Al2PbGeI2, ultrathin sheet by DFT-LDA (remark: doubtful) → workfunction 4.28 eV
Ni, (111) film, about 12 Å thick, with Fe for the outermost Ni by DFT (PBE) → workfunction 5.04 eV
HfSTe, ultrathin sheet by DFT (PBEsol) (remark: doubtful) → workfunction 4.66 eV
TaAs2(001) [C2/m, monoclinic], t_film = 20.2 Å by optB88-vdW → workfunction 5.21 eV
Ge3C(11-20) [P-6m2, hexagonal], t_film = 9.0 Å by DFT (PBE) (remark: doubtful) → workfunction 4.35 eV
CoNiCu2Al6(11-20) [P3m1, trigonal], t_film = 8.1 Å by DFT-LDA → workfunction 4.74 eV
MgPb(100) [Pmma, orthorhombic], t_film = 16.0 Å by PBE+D3(BJ) (remark: doubtful: the cells may differ in a second way, such as a distortion that only some of them made, so their differences needn't come from the stated change) → workfunction 3.87 eV
NbW3S5Se3 [Cm], sheet, 2 layers by PBE+D3(BJ) (remark: doubtful) → workfunction 5.48 eV
TiV4Si3(101) [I4/mcm, tetragonal], t_film = 6.3 Å by r2SCAN meta-GGA → workfunction 4.07 eV
D019 WIr3(0001), t_film = 8.8 Å by rev-vdW-DF2 → workfunction 5.64 eV
TaW(100) [P2/m, monoclinic], t_film = 6.6 Å by DFT (PBE) → workfunction 3.86 eV
WMoN2 [P-3m1], (10-10) surface, 7.3 Å film by DFT (PBEsol) → workfunction 4.65 eV
Li3Al2(0001) [R-3m, rhombohedral], t_film = 18.8 Å by PBE+D3(BJ) → workfunction 4.23 eV
ZrTi2O(100) [Cmmm, orthorhombic], t_film = 7.0 Å by DFT (PBE) → workfunction 3.82 eV
CoAuSi2 [Pmn21], (010) surface, 11.0 Å film by PW91 → workfunction 4.63 eV
IrSi2, (111) film, about 10 Å thick, with Al for the outermost Si by r2SCAN meta-GGA (remark: doubtful) → workfunction 4.13 eV
HfTaC2 [P4/mmm], (110) surface, 6.8 Å film by BLYP → workfunction 2.82 eV
TaW2 [Fmmm], (100) surface, 8.0 Å film by DFT (PBE) (remark: doubtful: the cells may differ in a second way, such as a distortion that only some of them made, so their differences needn't come from the stated change) → workfunction 4.08 eV
TiPdSi2 [Pmc21], (010) surface, 9.5 Å film by DFT (PBEsol) → workfunction 4.71 eV
L11 NiCu(11-20), t_film = 6.2 Å by optB88-vdW → workfunction 4.36 eV
PtNiSi2(010) [Pmc21, orthorhombic], t_film = 11.7 Å by DFT (PBE) → workfunction 4.70 eV
RhCo [R-3m], (10-10) surface, 5.3 Å film by DFT (PBE) → workfunction 4.63 eV
W2Mo5 [C2/m], (110) surface, 8.7 Å film by DFT (PBE) → workfunction 4.37 eV
rock-salt ZrN [Fm-3m], (001) surface, 11.5 Å film by DFT (PBE) → workfunction 2.32 eV [experiment: ZrN (Fm-3m): work function 3.9 eV]